Calculated properties

Calculations on a neutral N vacancy in tetragonal NaCa$_{14}$B$_{5}$N$_{15}$ (P4/m) with r²SCAN yield a change of the net moment by a vacancy of -0.80 μB.
With r²SCAN, we obtain for the (312) surface of NaPd4 (I4/m) a work function of 2.75 eV.
With G0W0 with spin-orbit coupling, we obtain for Y2Te5O13 (P-1) a computed band gap of 4.84 eV.
With r²SCAN, we obtain for triclinic Ba$_{7}$NiIr$_{8}$F$_{48}$ (P1) an energy of formation of -2.59 eV per atom.
Calculations on monoclinic KS$_{9}$ (C2) with r2SCAN+rVV10 yield a volume of 28.0 Å³ per atom.
With r²SCAN, we obtain for BaAg3ZnTa3O12 (R-3) a bulk modulus of 180 GPa.
With r²SCAN, we obtain for orthorhombic KCuHfSe$_{3}$ (Cmcm) a volume of 24.0 Å³ per atom.
With r²SCAN, we obtain for the (100) surface of Mn8Co13Sb8 (F-43m) a surface energy of 1.57 J/m².
Calculations on tetragonal La$_{5}$Si$_{2}$HI (I4/mcm) (face: (0 0 1)) with a learned potential, on slabs that it relaxed and DFT didn't yield a mean surface energy of the equilibrium shape, from slabs that a learned potential relaxed and DFT didn't of 0.81 J/m², a share of the equilibrium shape on its main form of face, from slabs that a learned potential relaxed and DFT didn't of 36 %, a flatness of the equilibrium shape, from slabs that a learned potential relaxed and DFT didn't of 1.6, an elongation of the equilibrium shape, from slabs that a learned potential relaxed and DFT didn't of 1, a sphericity of the equilibrium shape, from slabs that a learned potential relaxed and DFT didn't of 0.91 and a share of the equilibrium shape on {001}, from slabs that a learned potential relaxed and DFT didn't of 36 %.
With r2SCAN+rVV10, we obtain for the cubic RhPdZnIn (111) surface (F$\bar{4}$3m) a surface energy of 1.72 J/m².
With HSE, we obtain for Be2Ge2AsP3 (C2) a net moment of 0.00 μB per atom.
Calculations on BaRhCu2Al2 (P4/nmm) with r²SCAN yield a volume of 21.2 Å³ per atom.
With r²SCAN, we obtain for Y3Ga5GeO14 (P321) (no spin) a density of 5.51 g/cm³ and a cohesive energy of 5.65 eV/atom.
With r²SCAN, we obtain for cubic PdTlSi (P2$_{1}$3) a density of 8.87 g/cm³, an energy above competing phases of 283 meV/atom, a cohesive energy of 3.67 eV/atom and a states at Fermi level of 0.40 per eV per atom.
Calculations on the rhombohedral Cu$_{3}$Sc$_{4}$O$_{8}$ (20$\bar{2}$5) surface (R$\bar{3}$m) with r²SCAN yield a surface energy of 1.04 J/m².
With r²SCAN, we obtain for the tetragonal BaSrPd$_{4}$Si$_{4}$ (001) surface (P4/mmm) a work function of 1.19 eV.